Computed values

Sc4InN2S (P-6m2, #187); DFT (r2SCAN); ε′(633 nm) 3.4; ε″(633 nm) 9.8
Cs2LiVF6 (C2/m, #12); r²SCAN+U; computed smallest direct band-gap energy E_g,dir 1.81 eV
La2RuCu (Amm2, #38); DFT (r2SCAN); stiffness coefficient c44 15.1 GPa; stiffness coefficient c55 25.3 GPa; stiffness coefficient c66 15.0 GPa
CaRhPdGa2 (I-4m2); DFT (r2SCAN); average Bader volume of Ca 13.9 Å^3; average Bader volume of Rh 21.5 Å^3; average Bader volume of Pd 20.9 Å^3; average Bader volume of Ga 17.6 Å^3
Ho2Pd2In (P4/mbm); DFT (r2SCAN); C_abs/V of a small sphere in water (400–700 nm) 20 μm²/μm³; C_abs/V of a small sphere in water (700–1350 nm) 6.1 μm²/μm³
ScAu4Zn2Al (R-3m); DFT (r2SCAN); bulk elastic modulus 117 GPa
ScCu3Zn9 (C2/m, #12); DFT (r2SCAN); spectral width of the indefinite-permittivity range 0.00 eV; absorptive part ε_2 of the interband dielectric function averaged from 800 to 2500 nm 51
Ti6Ni5Cu (P-1); DFT (r2SCAN); Drude plasma frequency 2.31 eV; Fermi-surface rms average of v_F 1.92 ×10⁵ m/s; λ × ρ_0 19.4 ×10⁻¹⁶ Ω m²; smallest principal plasma frequency 1.54 eV; largest principal plasma frequency 2.80 eV; ρλ along the most favorable axis 13.9 ×10⁻¹⁶ Ω m²